First-principles data

According to HSE06, the point defect La$_{\mathrm{Hf}}$ in ferroelectric orthorhombic hafnium oxide (charge +1, spin 1, about C1 symmetry, nucleus: O with 1 O at 2.08 Å and 4 Hf at 2.20 to 2.30 Å, 6.36 Å from the atom with the most spin) (remark: a lower, rearranged state exists; the defect's images may have set the spin's place; the electron may be partly the host's own) has an isotropic hyperfine interaction with the oxygen-17 nucleus of -34.6 MHz, a uniaxial hyperfine constant b of the oxygen-17 nucleus (A∥ = a + 2b) of -31.7 MHz, a C$_{Q}$(¹⁷O) of -6.15 MHz, an asymmetry of the EFG tensor of 0.25, a site spin magnetisation (Voronoi-cell integration) of 0.385 electrons and an integrated s spin density inside the atomic PAW sphere of 0.011 electrons.
According to r2SCAN on HSE06 geometries, the point defect Li$_{\mathrm{Zr}}$ in monoclinic zirconia in P2$_{1}$/c (charge -2, spin 1/2, about C1 symmetry, nucleus: O with 2 Zr at 2.17 to 2.23 Å and 1 Li at 2.18 Å, with the most spin) (remark: this charge is never the stable one; in a test radical the isotropic part was over 25% off the all-electron value) has an isotropic hyperfine interaction with the oxygen-17 nucleus of -91.0 MHz and a uniaxial hyperfine constant b of the oxygen-17 nucleus (A∥ = a + 2b) of -123 MHz.